We ran RPBE on interstitial H at the coincidence interface of B20 CoSi(001) with TiN(001) (1 solute per 0.77 nm², 4:9 surface unit cell match, twist angle 0°, TiN strain -2.4% and -2.4%) (remark: the same calculation in r2SCAN missed its lab check; an idealized interface, with no sites tried inside the TiN; the interface was relaxed in a higher electronic state; the host has moments that may be an artifact) and found that its Rice-Wang change in the work of separation per solute atom (negative if embrittling) (solute on the TiN fracture surface) is 0.09 eV.

When Mo at the coincidence interface of Ru(0001) with two sheets of graphene (one solute in every 0.82 nm², 13:16 surface cells coincident, 13.9° twist, graphene lattice strained by -1% and -1%) is calculated with RPBE+D4 (remark: the same calculation in r2SCAN missed its lab check; an idealized interface, with no sites tried inside the graphene), the Rice-Wang change in the work of separation per solute atom (negative if embrittling) (solute on the graphene fracture surface) is 7.25 eV.

When θ-CuAl2 (112)[1-10] STGB with interstitial O (one segregated atom for every 0.83 nm² of boundary) is calculated with PBEsol (remark: not checked against measurements; the fracture surfaces are metastable), the Rice-Wang change in the work of separation per solute atom (negative if embrittling) (solute left where the cleavage finds it) is -0.03 eV.

When the As_Si substitutional defect at the (103) symmetric [010]-tilt grain boundary in C11b WSi2 (one segregated atom for every 1.00 nm² of boundary) is calculated with r²SCAN (remark: not checked against measurements), the Rice-Wang change in the work of separation per solute atom (negative if embrittling) (solute at its most stable site on either fracture surface) is -1.47 eV, the change in the work of separation per area (solute at its most stable site on either fracture surface) is -0.24 J/m² and the free-surface segregation energy from a substitutional site in bulk WSi2 (negative if bound) (solute at its most stable site on either fracture surface) is -1.78 eV.

When S-doped Σ9 (221)[1-10] symmetric tilt grain boundary of fcc Ag (one segregated atom for every 0.76 nm² of boundary) is calculated with PBEsol (remark: only its sign in r2SCAN was checked against measurements), the Rice-Wang change in the work of separation per solute atom (negative if embrittling) (solute left where the cleavage finds it) is -0.75 eV.

We ran PBEsol on oxygen at the coincidence-lattice interface of copper (111) with the tantalum-terminated (0001) face of WC-type TaN (1 solute per 0.66 nm², 4:3 surface unit cell match, twist angle 30°, TaN strain -0.6% and -0.6%) (remark: the same calculation in r2SCAN missed its lab check; an idealized interface, with no sites tried inside the TaN; the conductor would break within itself first) and found that its Rice-Wang change in the work of separation per solute atom (negative if embrittling) (solute on the Cu fracture surface) is 0.72 eV.

When Ti segregant at the coincidence interface between Cu(111) and β-Si3N4(0001) (1 solute per 0.50 nm², 9:1 surface unit cell match, twist angle 0°, Si3N4 strain -0.3% and -0.3%) is calculated with r²SCAN (remark: this method missed its lab check; an idealized interface, with no sites tried inside the Si3N4; the conductor would break within itself first; the fracture surfaces are metastable), the Rice-Wang change in the work of separation per solute atom (negative if embrittling) (solute on the Cu fracture surface) is 0.84 eV and the change in the work of separation per area (solute on the Cu fracture surface) is 0.27 J/m².

We ran r²SCAN on interfacial S in the Ir(111)/bcc-Ta(110) coincidence-lattice supercell (1 solute per 0.77 nm², 6:5 surface unit cell match, twist angle 19.5°, Ta strain 0.8% and -1.3%) (remark: this method missed its lab check; an idealized interface, with no sites tried inside the Ta; the conductor would break within itself first) and found that its Rice-Wang change in the work of separation per solute atom (negative if embrittling) (solute on the Ir fracture surface) is -3.44 eV and its change in the work of separation per area (solute on the Ir fracture surface) is -0.72 J/m².